We ran r2SCAN on r2SCAN+rVV10 geometries on intact adsorbed BuOH on bare Ru(0001) slab (coverage = 0.99/nm2) and found that its Φ (with adsorbate) is 3.93 eV.